Relaxed structures from a DFT study of MoBr4 adsorbed on Mo(110) precovered with 7.1 CH3 per nm²

They can include metastable forms and reference structures, such as a clean host or a free molecule. Learned potentials proposed many of the starting structures, and made any amorphous part.

A slab (Br4C8H24Mo65), relaxed in rev-vdW-DF2 with the first 32 atoms held:
101
Lattice="10.9074 0 0 -3.6358 10.2836 0 0 0 27.5" pbc="T T F"
Mo 0 0 6
Mo 2.727 0 6
Mo 5.454 0 6
Mo 8.181 0 6
Mo -0.909 2.571 6
Mo 1.818 2.571 6
Mo 4.545 2.571 6
Mo 7.272 2.571 6
Mo -1.818 5.142 6
Mo 0.909 5.142 6
Mo 3.636 5.142 6
Mo 6.363 5.142 6
Mo -2.727 7.713 6
Mo 0 7.713 6
Mo 2.727 7.713 6
Mo 5.454 7.713 6
Mo 0.909 1.285 8.226
Mo 3.636 1.285 8.226
Mo 6.363 1.285 8.226
Mo 9.089 1.285 8.226
Mo 0 3.856 8.226
Mo 2.727 3.856 8.226
Mo 5.454 3.856 8.226
Mo 8.181 3.856 8.226
Mo -0.909 6.427 8.226
Mo 1.818 6.427 8.226
Mo 4.545 6.427 8.226
Mo 7.272 6.427 8.226
Mo -1.818 8.998 8.226
Mo 0.909 8.998 8.226
Mo 3.636 8.998 8.226
Mo 6.363 8.998 8.226
Mo 5.449 0.008 10.418
Mo 8.21 0.024 10.44
Mo 7.276 2.574 10.407
Mo 6.34 5.142 10.395
Mo 9.074 5.157 10.444
Mo 2.729 7.72 10.427
Mo 2.732 0.015 10.489
Mo 1.832 2.549 10.549
Mo -0.894 2.566 10.48
Mo 4.541 2.552 10.472
Mo 3.603 5.146 10.502
Mo 0.901 5.161 10.469
Mo -2.729 7.72 10.463
Mo -0.021 7.702 10.468
Mo 5.456 7.695 10.466
Mo -3.597 10.271 10.51
Mo 5.4 3.825 12.497
Mo 8.069 3.785 12.534
Mo 3.688 8.944 12.527
Mo 0.909 9.052 12.495
Mo 6.385 1.182 12.634
Mo 9.041 1.244 12.605
Mo -0.064 3.785 12.6
Mo 7.207 6.37 12.62
Mo 2.761 3.952 12.728
Mo -1.007 6.356 12.688
Mo 1.803 6.404 12.73
Mo 4.521 6.484 12.686
Mo 6.418 9.022 12.707
Mo 0.943 1.376 12.78
Mo -1.821 8.963 12.799
Mo 3.639 1.319 12.895
C 5.091 0.148 14.386
C 7.698 2.234 14.365
C 4.287 3.156 14.395
C 3.239 7.627 14.359
H -0.684 9.339 14.414
H 6.212 0.236 14.506
C -0.189 2.525 14.545
H 1.318 9.314 14.517
H -0.993 3.285 14.573
H 7.897 3.317 14.631
H 5.332 3.535 14.555
C 1.955 5.077 14.645
H 3.476 8.707 14.597
C 2.248 1.287 14.75
H 2.175 7.521 14.676
H 1.136 5.803 14.843
Mo 7.954 7.568 14.818
H 1.294 0.734 14.904
H 6.725 2.067 14.858
H 4.331 2.186 14.9
H 10.242 1.629 14.97
H 8.407 1.662 14.986
H 1.508 4.154 15.029
Br 5.935 5.85 14.976
H 3.674 3.769 15.064
H 3.82 7.1 15.128
Br -1.326 5.63 15.212
C -1.201 8.692 15.197
H 2.933 0.672 15.328
H 2.178 2.244 15.271
H 0.532 2.83 15.311
H 2.787 5.355 15.307
Br 6.139 9.376 15.284
H 4.739 0.501 15.371
H -0.388 8.051 15.569
H -1.505 9.383 15.996
Br 7.839 7.392 17.458

A slab (Br4C8H24Mo65), relaxed in rev-vdW-DF2 with the first 32 atoms held:
101
Lattice="10.9074 0 0 -3.6358 10.2836 0 0 0 27.5" pbc="T T F"
Mo 0 0 6
Mo 2.727 0 6
Mo 5.454 0 6
Mo 8.181 0 6
Mo -0.909 2.571 6
Mo 1.818 2.571 6
Mo 4.545 2.571 6
Mo 7.272 2.571 6
Mo -1.818 5.142 6
Mo 0.909 5.142 6
Mo 3.636 5.142 6
Mo 6.363 5.142 6
Mo -2.727 7.713 6
Mo 0 7.713 6
Mo 2.727 7.713 6
Mo 5.454 7.713 6
Mo 0.909 1.285 8.226
Mo 3.636 1.285 8.226
Mo 6.363 1.285 8.226
Mo 9.089 1.285 8.226
Mo 0 3.856 8.226
Mo 2.727 3.856 8.226
Mo 5.454 3.856 8.226
Mo 8.181 3.856 8.226
Mo -0.909 6.427 8.226
Mo 1.818 6.427 8.226
Mo 4.545 6.427 8.226
Mo 7.272 6.427 8.226
Mo -1.818 8.998 8.226
Mo 0.909 8.998 8.226
Mo 3.636 8.998 8.226
Mo 6.363 8.998 8.226
Mo 5.449 0.008 10.418
Mo 8.21 0.024 10.44
Mo 7.277 2.574 10.407
Mo 6.34 5.142 10.395
Mo 9.075 5.156 10.445
Mo 2.729 7.721 10.427
Mo 2.732 0.015 10.489
Mo 1.832 2.549 10.549
Mo -0.894 2.566 10.48
Mo 4.541 2.552 10.471
Mo 3.602 5.146 10.502
Mo 0.901 5.161 10.469
Mo -2.729 7.72 10.463
Mo -0.02 7.701 10.467
Mo 5.456 7.695 10.466
Mo -3.597 10.271 10.509
Mo 5.401 3.824 12.497
Mo 8.069 3.786 12.535
Mo 3.688 8.945 12.526
Mo 0.91 9.051 12.494
Mo 6.384 1.183 12.634
Mo 9.042 1.245 12.604
Mo -0.064 3.784 12.6
Mo 7.206 6.369 12.619
Mo 2.763 3.95 12.727
Mo -1.006 6.355 12.687
Mo 1.805 6.403 12.732
Mo 4.52 6.484 12.686
Mo 6.418 9.023 12.706
Mo 0.942 1.375 12.778
Mo -1.82 8.963 12.799
Mo 3.639 1.318 12.894
C 5.093 0.148 14.389
C 7.703 2.228 14.366
C 4.291 3.158 14.397
C 3.238 7.625 14.357
H -0.679 9.333 14.413
H 6.215 0.233 14.51
C -0.188 2.521 14.544
H 1.316 9.316 14.519
H -0.993 3.28 14.574
H 7.898 3.312 14.635
H 5.338 3.532 14.554
C 1.956 5.079 14.646
H 3.476 8.705 14.594
C 2.249 1.284 14.748
H 2.171 7.521 14.672
Mo 7.955 7.567 14.816
H 1.293 0.733 14.9
H 6.727 2.059 14.852
H 4.334 2.188 14.905
H 1.131 5.792 14.857
H 10.248 1.623 14.968
H 8.41 1.656 14.99
H 1.522 4.144 15.019
Br 5.932 5.853 14.974
H 3.682 3.775 15.067
H 3.814 7.099 15.13
Br -1.334 5.621 15.208
C -1.197 8.686 15.197
H 2.931 0.666 15.328
H 2.181 2.24 15.271
H 0.533 2.829 15.31
H 2.789 5.355 15.307
Br 6.14 9.374 15.286
H 4.74 0.505 15.371
H -0.385 8.042 15.565
H -1.498 9.376 15.997
Br 7.84 7.389 17.456

A slab (Br4C8H24Mo65), relaxed in rev-vdW-DF2 with the first 32 atoms held:
101
Lattice="10.9074 0 0 -3.6358 10.2836 0 0 0 27.5" pbc="T T F"
Mo 0 0 6
Mo 2.727 0 6
Mo 5.454 0 6
Mo 8.181 0 6
Mo -0.909 2.571 6
Mo 1.818 2.571 6
Mo 4.545 2.571 6
Mo 7.272 2.571 6
Mo -1.818 5.142 6
Mo 0.909 5.142 6
Mo 3.636 5.142 6
Mo 6.363 5.142 6
Mo -2.727 7.713 6
Mo 0 7.713 6
Mo 2.727 7.713 6
Mo 5.454 7.713 6
Mo 0.909 1.285 8.226
Mo 3.636 1.285 8.226
Mo 6.363 1.285 8.226
Mo 9.089 1.285 8.226
Mo 0 3.856 8.226
Mo 2.727 3.856 8.226
Mo 5.454 3.856 8.226
Mo 8.181 3.856 8.226
Mo -0.909 6.427 8.226
Mo 1.818 6.427 8.226
Mo 4.545 6.427 8.226
Mo 7.272 6.427 8.226
Mo -1.818 8.998 8.226
Mo 0.909 8.998 8.226
Mo 3.636 8.998 8.226
Mo 6.363 8.998 8.226
Mo 8.175 0.017 10.43
Mo -0.893 2.589 10.432
Mo 1.825 2.558 10.445
Mo 6.352 5.131 10.441
Mo 0.899 5.154 10.437
Mo 3.611 5.153 10.434
Mo 2.741 7.705 10.437
Mo 5.446 7.703 10.441
Mo -3.631 10.269 10.41
Mo 5.449 0.019 10.537
Mo 4.522 2.561 10.486
Mo 7.248 2.578 10.463
Mo 9.068 5.153 10.498
Mo 0.001 7.71 10.504
Mo 8.174 7.705 10.452
Mo -0.915 10.273 10.513
Mo 9.03 1.296 12.509
Mo 5.479 3.936 12.53
Mo 6.417 8.996 12.515
Mo -0.088 3.838 12.562
Mo 2.669 3.833 12.622
Mo 4.512 6.52 12.595
Mo 1.015 8.948 12.632
Mo 0.863 1.271 12.651
Mo 6.384 1.305 12.702
Mo 8.222 3.891 12.691
Mo 1.797 6.389 12.695
Mo 7.326 6.419 12.736
Mo -0.966 6.494 12.727
Mo -1.767 9.102 12.697
Mo 3.644 9.018 12.777
Mo 3.65 1.362 12.905
C 7.837 0.474 14.321
C -0.29 9.616 14.347
C 6.81 4.645 14.382
C -3.333 9.852 14.365
H 8.901 0.834 14.504
C 2.149 2.302 14.455
H 1.102 1.944 14.639
H 6.155 2.147 14.616
H 2.015 3.395 14.649
C -1.241 3.623 14.597
H 5.882 4.073 14.602
C -2.34 6.935 14.626
H 6.627 9.245 14.558
H 0.783 9.291 14.591
H 4.315 9.645 14.596
H 3.356 0.377 14.733
C 5.089 1.807 14.651
H -0.128 3.525 14.696
H 0.004 0.563 14.756
Br 3.691 5.188 14.843
H 6.54 5.635 14.802
H 7.503 7.27 14.754
Mo 2.948 7.601 14.869
H 4.611 2.67 15.136
H 9.288 2.715 15.09
H 7.522 4.212 15.101
Br 0.621 6.441 15.095
H -1.8 7.756 15.096
H -2.669 9.453 15.141
H 7.322 0.812 15.231
H -1.462 4.477 15.248
H -0.792 9.094 15.174
H 8.69 6.074 15.294
H 5.094 0.974 15.368
H 2.668 1.957 15.365
Br 5.177 7.773 16.192
Br 2.14 9.148 16.722

A slab (Br4C8H24Mo65), relaxed in rev-vdW-DF2 with the first 32 atoms held:
101
Lattice="10.9074 0 0 -3.6358 10.2836 0 0 0 27.5" pbc="T T F"
Mo 0 0 6
Mo 2.727 0 6
Mo 5.454 0 6
Mo 8.181 0 6
Mo -0.909 2.571 6
Mo 1.818 2.571 6
Mo 4.545 2.571 6
Mo 7.272 2.571 6
Mo -1.818 5.142 6
Mo 0.909 5.142 6
Mo 3.636 5.142 6
Mo 6.363 5.142 6
Mo -2.727 7.713 6
Mo 0 7.713 6
Mo 2.727 7.713 6
Mo 5.454 7.713 6
Mo 0.909 1.285 8.226
Mo 3.636 1.285 8.226
Mo 6.363 1.285 8.226
Mo 9.089 1.285 8.226
Mo 0 3.856 8.226
Mo 2.727 3.856 8.226
Mo 5.454 3.856 8.226
Mo 8.181 3.856 8.226
Mo -0.909 6.427 8.226
Mo 1.818 6.427 8.226
Mo 4.545 6.427 8.226
Mo 7.272 6.427 8.226
Mo -1.818 8.998 8.226
Mo 0.909 8.998 8.226
Mo 3.636 8.998 8.226
Mo 6.363 8.998 8.226
Mo 8.16 0.029 10.444
Mo 10.9 0.008 10.444
Mo 1.821 2.554 10.422
Mo 4.548 2.569 10.433
Mo 0.933 5.14 10.433
Mo 3.622 5.143 10.427
Mo 5.458 7.694 10.402
Mo 5.433 0.024 10.5
Mo 7.264 2.586 10.456
Mo 9.97 2.578 10.491
Mo -1.815 5.148 10.492
Mo 6.363 5.174 10.463
Mo -2.712 7.714 10.487
Mo 0.013 7.719 10.511
Mo 2.695 7.713 10.499
Mo -0.896 10.274 10.492
Mo 5.425 3.81 12.502
Mo 2.676 3.858 12.526
Mo 3.686 9.021 12.52
Mo 6.322 9.092 12.51
Mo 0.916 1.25 12.625
Mo -0.879 6.367 12.553
Mo 3.6 1.212 12.721
Mo 6.304 1.291 12.69
Mo 8.977 1.379 12.719
Mo -0.019 3.849 12.69
Mo 1.875 6.419 12.715
Mo 4.551 6.515 12.681
Mo -1.887 8.932 12.692
Mo 8.145 3.883 12.757
Mo 7.159 6.468 12.765
Mo 0.91 8.976 12.921
C 3.231 5.361 14.338
C -1.989 7.167 14.315
C -3.231 9.838 14.285
C 5.022 2.398 14.367
C 2.838 9.874 14.373
H 5.104 3.507 14.533
H 3.139 4.259 14.521
H 6.579 9.606 14.457
H 0.407 0.629 14.591
H 4.309 5.486 14.577
H -1.246 6.352 14.586
H 6.779 0.591 14.743
H 2.754 0.75 14.721
H 0.944 6.37 14.683
H 7.989 6.708 14.733
C 5.773 7.068 14.656
C 1.12 7.479 14.684
H 4.735 7.491 14.677
H 3.721 9.242 14.669
C -0.175 10.17 14.71
H 4.021 2.195 14.787
Mo -1.229 3.533 14.868
Br 1.248 2.834 14.986
H 2.027 9.543 15.021
H 5.725 2.018 15.126
H -1.757 7.928 15.068
H 6.354 7.896 15.075
H 2.717 5.778 15.216
H 0.237 7.789 15.247
H -2.775 9.386 15.178
H -0.801 9.401 15.169
Br 7.35 4.337 15.296
H 1.996 7.656 15.327
H 5.794 6.27 15.411
H 4.226 0.137 15.458
Br 8.996 1.24 15.627
Br -0.559 5.066 16.785

A slab (Br4C8H24Mo65), relaxed in rev-vdW-DF2 with the first 32 atoms held:
101
Lattice="10.9074 0 0 -3.6358 10.2836 0 0 0 27.5" pbc="T T F"
Mo 0 0 6
Mo 2.727 0 6
Mo 5.454 0 6
Mo 8.181 0 6
Mo -0.909 2.571 6
Mo 1.818 2.571 6
Mo 4.545 2.571 6
Mo 7.272 2.571 6
Mo -1.818 5.142 6
Mo 0.909 5.142 6
Mo 3.636 5.142 6
Mo 6.363 5.142 6
Mo -2.727 7.713 6
Mo 0 7.713 6
Mo 2.727 7.713 6
Mo 5.454 7.713 6
Mo 0.909 1.285 8.226
Mo 3.636 1.285 8.226
Mo 6.363 1.285 8.226
Mo 9.089 1.285 8.226
Mo 0 3.856 8.226
Mo 2.727 3.856 8.226
Mo 5.454 3.856 8.226
Mo 8.181 3.856 8.226
Mo -0.909 6.427 8.226
Mo 1.818 6.427 8.226
Mo 4.545 6.427 8.226
Mo 7.272 6.427 8.226
Mo -1.818 8.998 8.226
Mo 0.909 8.998 8.226
Mo 3.636 8.998 8.226
Mo 6.363 8.998 8.226
Mo 8.172 0.011 10.43
Mo 4.535 2.558 10.437
Mo 3.608 5.145 10.44
Mo 6.352 5.135 10.431
Mo -2.724 7.708 10.44
Mo 2.735 7.705 10.442
Mo 5.433 7.701 10.444
Mo 7.274 10.257 10.402
Mo 5.464 0.005 10.517
Mo -0.881 2.597 10.486
Mo 1.808 2.567 10.458
Mo 7.272 2.583 10.46
Mo -1.812 5.144 10.526
Mo 0.883 5.145 10.453
Mo 0.001 7.714 10.512
Mo -0.922 10.276 10.499
Mo 9.015 1.253 12.505
Mo 2.759 3.889 12.522
Mo 5.479 3.917 12.525
Mo 6.42 9.008 12.513
Mo 4.493 6.537 12.614
Mo 0.874 1.32 12.683
Mo 3.757 1.334 12.711
Mo 6.361 1.31 12.696
Mo 8.15 3.903 12.674
Mo 1.793 6.403 12.679
Mo -0.956 6.473 12.725
Mo 7.338 6.481 12.702
Mo 0.997 8.972 12.658
Mo -1.791 9.118 12.704
Mo -0.093 3.769 12.801
Mo 3.636 9.016 12.791
C 7.788 0.506 14.33
C 6.741 4.829 14.31
C -3.298 9.847 14.349
C -0.323 9.738 14.381
H 8.862 0.821 14.52
C 1.246 2.638 14.534
H 6.312 5.858 14.498
H 6.617 9.306 14.53
H 0.094 0.605 14.644
C 9.431 3.467 14.639
H 5.849 4.225 14.597
C -2.306 6.936 14.612
H 4.199 9.684 14.645
C 5.124 1.792 14.657
H 8.357 3.179 14.696
H 0.951 3.712 14.695
H 0.742 9.468 14.66
H 3.188 0.482 14.781
H 2.321 2.659 14.764
H 7.543 7.251 14.788
H 4.211 2.355 14.926
Br 3.568 5.017 14.9
Mo 2.967 7.508 14.856
H 5.931 2.462 14.985
H 9.89 2.582 15.09
Br 0.599 6.462 15.095
H -1.76 7.756 15.078
H -0.856 9.128 15.123
H 7.266 0.914 15.206
H 7.4 4.689 15.177
H -2.716 9.468 15.199
H 5.171 0.908 15.306
H -1.339 4.308 15.339
H 8.762 6.058 15.251
H 0.775 2.127 15.392
Br 5.205 7.675 16.14
Br 2.193 9.085 16.696

A slab (Br4C8H24Mo65, net moment 2.3 μB), relaxed in rev-vdW-DF2 with the first 32 atoms held:
101
Lattice="10.9074 0 0 -3.6358 10.2836 0 0 0 27.5" pbc="T T F"
Mo 0 0 6
Mo 2.727 0 6
Mo 5.454 0 6
Mo 8.181 0 6
Mo -0.909 2.571 6
Mo 1.818 2.571 6
Mo 4.545 2.571 6
Mo 7.272 2.571 6
Mo -1.818 5.142 6
Mo 0.909 5.142 6
Mo 3.636 5.142 6
Mo 6.363 5.142 6
Mo -2.727 7.713 6
Mo 0 7.713 6
Mo 2.727 7.713 6
Mo 5.454 7.713 6
Mo 0.909 1.285 8.226
Mo 3.636 1.285 8.226
Mo 6.363 1.285 8.226
Mo 9.089 1.285 8.226
Mo 0 3.856 8.226
Mo 2.727 3.856 8.226
Mo 5.454 3.856 8.226
Mo 8.181 3.856 8.226
Mo -0.909 6.427 8.226
Mo 1.818 6.427 8.226
Mo 4.545 6.427 8.226
Mo 7.272 6.427 8.226
Mo -1.818 8.998 8.226
Mo 0.909 8.998 8.226
Mo 3.636 8.998 8.226
Mo 6.363 8.998 8.226
Mo 2.714 0.018 10.442
Mo 8.192 0.001 10.442
Mo 7.261 10.273 10.447
Mo 5.438 0.015 10.478
Mo 1.832 2.54 10.456
Mo -0.903 2.574 10.451
Mo 4.553 2.579 10.476
Mo 7.258 2.566 10.456
Mo 0.897 5.148 10.48
Mo 3.619 5.145 10.49
Mo 6.369 5.149 10.453
Mo 9.091 5.131 10.458
Mo -2.696 7.712 10.455
Mo 0.013 7.703 10.49
Mo 2.714 7.73 10.458
Mo 5.445 7.713 10.462
Mo 9.061 1.238 12.614
Mo 0.932 1.3 12.612
Mo 6.376 1.319 12.573
Mo -0.009 3.828 12.582
Mo 2.708 3.932 12.621
Mo 8.223 3.858 12.617
Mo 4.566 6.433 12.606
Mo 7.19 6.399 12.603
Mo -1.867 8.928 12.61
Mo 6.352 8.995 12.596
Mo 0.893 9.062 12.556
Mo 5.493 3.839 12.693
Mo -0.958 6.442 12.75
Mo 3.619 8.979 12.675
Mo 3.562 1.305 12.785
Mo 1.844 6.402 12.785
C 5.322 2.047 14.397
C -1.193 4.471 14.392
C 1.965 8.309 14.385
C 5.385 9.927 14.425
C 5.758 5.841 14.456
C 2.151 1.329 14.648
C -1.493 7.708 14.639
H 9.121 0.734 14.724
H 1.015 1.241 14.703
H 2.774 4.088 14.727
H 8.717 4.055 14.729
C 2.345 5.132 14.658
H 6.771 6.245 14.744
H -1.848 8.782 14.719
H 1.152 9.002 14.747
H 4.421 1.535 14.815
H 6.192 1.455 14.796
H 1.715 7.328 14.848
H -0.446 3.788 14.871
H -1.101 5.439 14.919
H 2.868 8.646 14.934
H 5.364 3.006 14.951
H 5.704 4.865 14.975
H 5.05 6.514 14.989
H 6.235 9.431 14.953
H 4.467 9.602 14.952
H 2.495 0.453 15.224
H 1.413 5.079 15.245
H 3.085 5.703 15.241
H -2.271 7.172 15.205
H -0.568 7.699 15.241
H 2.348 2.225 15.257
Br 7.97 2.439 17.062
Br 1.124 10.196 17.492
Br 4.139 3.662 17.619
Mo 5.826 1.998 18.125
Br 6.406 2.022 20.449

A slab (Br4C8H24Mo65), relaxed in rev-vdW-DF2 with the first 32 atoms held:
101
Lattice="10.9074 0 0 -3.6358 10.2836 0 0 0 27.5" pbc="T T F"
Mo 0 0 6
Mo 2.727 0 6
Mo 5.454 0 6
Mo 8.181 0 6
Mo -0.909 2.571 6
Mo 1.818 2.571 6
Mo 4.545 2.571 6
Mo 7.272 2.571 6
Mo -1.818 5.142 6
Mo 0.909 5.142 6
Mo 3.636 5.142 6
Mo 6.363 5.142 6
Mo -2.727 7.713 6
Mo 0 7.713 6
Mo 2.727 7.713 6
Mo 5.454 7.713 6
Mo 0.909 1.285 8.226
Mo 3.636 1.285 8.226
Mo 6.363 1.285 8.226
Mo 9.089 1.285 8.226
Mo 0 3.856 8.226
Mo 2.727 3.856 8.226
Mo 5.454 3.856 8.226
Mo 8.181 3.856 8.226
Mo -0.909 6.427 8.226
Mo 1.818 6.427 8.226
Mo 4.545 6.427 8.226
Mo 7.272 6.427 8.226
Mo -1.818 8.998 8.226
Mo 0.909 8.998 8.226
Mo 3.636 8.998 8.226
Mo 6.363 8.998 8.226
Mo 7.283 2.574 10.425
Mo 9.98 2.571 10.433
Mo 0.907 5.14 10.432
Mo -0.001 7.703 10.434
Mo 2.7 7.718 10.449
Mo 1.832 10.272 10.445
Mo 8.164 0.015 10.462
Mo 10.889 0.004 10.477
Mo 1.804 2.566 10.48
Mo 4.56 2.572 10.466
Mo -1.792 5.129 10.458
Mo 3.622 5.142 10.473
Mo 6.37 5.145 10.457
Mo -2.715 7.709 10.466
Mo 5.419 7.723 10.491
Mo -0.893 10.28 10.466
Mo 3.632 1.215 12.604
Mo 9.091 1.294 12.617
Mo 5.46 3.795 12.585
Mo 0.032 3.905 12.641
Mo 7.253 6.356 12.574
Mo 1.798 6.506 12.56
Mo -1.826 8.93 12.575
Mo 0.964 1.367 12.657
Mo 8.184 3.799 12.715
Mo 2.809 3.926 12.687
Mo -0.974 6.42 12.719
Mo 4.6 6.518 12.664
Mo 0.828 9.007 12.743
Mo 3.632 9.057 12.679
Mo 6.419 9.082 12.684
Mo 6.275 1.327 12.753
C 3.151 7.325 14.336
C 5.104 9.973 14.318
C 2.341 1.325 14.525
C 4.226 3.947 14.536
C 6.021 6.566 14.516
C -3.106 9.149 14.515
H 4.008 9.858 14.541
H 8.874 0.778 14.621
H 5.351 3.833 14.649
H 2.136 6.907 14.587
H -2.006 8.991 14.633
H 3.449 1.421 14.677
H 7.128 6.425 14.67
H 3.076 8.325 14.809
Mo -1.276 3.994 14.86
Br 1.322 4.476 14.934
C 0.501 9.143 14.941
C 6.224 1.305 14.957
H 3.823 6.77 15.005
H 5.782 7.497 15.043
H -3.31 10.103 15.022
H 2.104 0.44 15.112
H 1.931 2.191 15.055
H 4.006 4.871 15.084
H 5.631 5.738 15.112
H 7.404 8.34 15.135
H 3.855 3.125 15.157
H 5.574 9.47 15.175
H 7.125 1.825 15.304
Br -1.201 6.479 15.35
H 1.109 8.315 15.338
H 6.227 0.299 15.395
H 5.377 1.83 15.419
H -0.483 8.986 15.391
H 0.884 10.07 15.372
Br 7.491 4.101 16.201
Br -0.675 2.053 16.352
